{"compound": "Zr3Y4O12", "space_group": "P1, #1", "system": "(10-2) surface, top layer 3 O, then 2 O, from the bulk band edges", "method": "r2SCAN", "ionization potential [eV]": 6.35}
{"compound": "terbium ferroborate", "space_group": "R32, #155", "system": "(11-23) surface, top layer O, then 3 O, from the bulk band edges", "method": "HSE06", "remark": "4f levels left out", "ionization potential [eV]": 7.96}
{"compound": "Ag2CdSiTeS3", "space_group": "Cm", "system": "(110) surface, ending in half a plane of Cd over Te, from the bulk band edges", "method": "HSE06", "ionization potential [eV]": 5.27}
{"compound": "anti-Ruddlesden-Popper Sr4P2O", "space_group": "I4/mmm", "system": "(001) surface, ending in Sr over P, from the bulk band edges", "method": "HSE06", "ionization potential [eV]": 3.66}
{"compound": "ErAsTe", "space_group": "Pnma", "system": "(101) surface, ending in ErTe over Te, from the bulk band edges", "method": "HSE06", "remark": "4f levels left out", "ionization potential [eV]": 4.34}
{"compound": "LiNbO3-type MgTiO3", "space_group": "R3c", "system": "(11-20) surface, ending in O over O and O, from the bulk band edges", "method": "HSE06", "ionization potential [eV]": 8.39}
{"compound": "α-cristobalite germanium(IV) oxide", "space_group": "P4_12_12, #92", "system": "(001) surface, top layer O, then Ge, from the bulk band edges", "method": "r2SCAN", "ionization potential [eV]": 9.80}
{"compound": "BaGeS3", "space_group": "P2_1/c, #14", "system": "(10-1) surface, top layer BaS, then S, from the bulk band edges", "method": "r2SCAN+rVV10", "ionization potential [eV]": 5.17}
{"compound": "TiZrSr2O6", "space_group": "I4/m, #87", "system": "(001) surface, top layer Sr2O2, then ZrTiO4, from the bulk band edges", "method": "HSE06", "ionization potential [eV]": 4.69}
{"compound": "CrCu2S4", "space_group": "P-42m, #111", "system": "(001) surface, top layer 2 S, then Cu2Cr, from the bulk band edges", "method": "r2SCAN+rVV10", "ionization potential [eV]": 5.60}
{"compound": "Cd2Ge2As3P", "space_group": "C2, #5", "system": "(11-1) surface, top layer As, then CdGe, from the bulk band edges", "method": "r2SCAN+rVV10", "ionization potential [eV]": 5.10}
{"compound": "LiSiB6", "space_group": "Cmce, #64", "system": "(010) surface, top layer Li, then Si, from the bulk band edges", "method": "HSE06", "ionization potential [eV]": 6.31}
{"compound": "calcium metaborate-I", "system": "(001) surface, top layer O, then B, from the bulk band edges", "method": "r2SCAN", "ionization potential [eV]": 6.49}
{"compound": "CuEr3SiS7", "space_group": "P6_3, #173", "system": "(10-10) surface, top layer S, then S and Er, from the bulk band edges", "method": "HSE06", "remark": "4f levels left out", "ionization potential [eV]": 6.34}
{"compound": "Ge7Si25", "space_group": "P1, #1", "system": "(110) surface, top layer Ge4Si4, then Ge2Si6, from the bulk band edges", "method": "r2SCAN", "ionization potential [eV]": 4.91}
{"compound": "wolframite-type scandium orthotantalate", "system": "(010) surface, top layer 2 O, then Sc, from the bulk band edges", "method": "r2SCAN", "ionization potential [eV]": 7.37}